Computed values

| crystal | symmetry | case | method | result |
|---|---|---|---|---|
| MoBe3Cd4Sn8P16 | I-4, #82 | - | HSE06 | theoretical band gap 0.5 eV |
| Zr5N2 | C2/c | (71-1) surface | PBEsol | surface energy 2.1 J/m2 |
| CsHg(NO3)Br2 | P63/mmc | - | HSE06 | theoretical band gap 4.3 eV |
| ordered CuAlTe0.5S1.5 | C2, #5 | interstitial Cd (Cd_i) | the study of a defect (r2SCAN, against HSE06's band edges) | defect's formation energy in mid-gap, under the growth that favours it 3.28 eV; interstitial's formation energy in mid-gap, from its element 2.52 eV |
| calcium molybdenum oxide Ca3MoO6 | R-3, #148 | - | HSE06 | theoretical band gap 4.0 eV |
| uranium iron germanide U3Fe4Ge4 | Immm, #71 | (121) face | r2SCAN | work function 3.7 eV |
| alacranite (As8S9) | - | Sb incorporated on the S sublattice (Sb_S) | r2SCAN+rVV10, against HSE06's band edges | defect's donor level, below the conduction-band bottom 1.47 eV; defect's acceptor level, above the valence-band top 1.70 eV; defect's deepest level, from the nearer band edge 0.93 eV; peak of the defect's emission 1.50 eV; defect's classical barrier to capture 2.74 eV |
| cubic magnesium peroxide | - | Li incorporated on the Mg sublattice (Li_Mg) | the study of a defect (r2SCAN, against HSE06's band edges, with one trapped carrier's self-interaction removed) | defect's formation energy in mid-gap, under the growth that favours it -0.92 eV |
| ZrSeS2 | P21/m, #11 | - | optB86b-vdW | volume 22 Å³/atom |
| strontium yttrium selenide SrY2Se4 | Pnma, #62 | - | r2SCAN+rVV10 | energy of formation -2.3 eV/atom |
| L12 CoNi3 | Pm-3m, #221 | - | r2SCAN | energy of formation 0.0 eV/atom |
| W (tungsten) | - | single germanium impurity atom | r2SCAN | heat of solution of Ge on W's site 1.19 eV; heat of solution of Ge on W's site at saturation 1.19 eV; change of volume by one atom of Ge on W's site -1.5 Å³; binding energy of Ge on W's site with a vacancy 0.62 eV |
| Rb2InGe4As7 | Amm2 | - | r2SCAN | density 4.58 g/cm³; energy above competing phases 202 meV/atom; cohesive energy 2.91 eV/atom; states at Fermi level 0.40 per eV per atom |
| MgTa3Os4 | I4/mmm | - | r2SCAN | bulk modulus 278 GPa |
| titanium vanadium oxide Ti4VO8 | P1, #1 | (101) face | r2SCAN+U+rVV10 | surface energy 0.9 J/m2 |
| SrCaZn2As3 | C2/m | - | r2SCAN | net moment 0.0 μB/atom |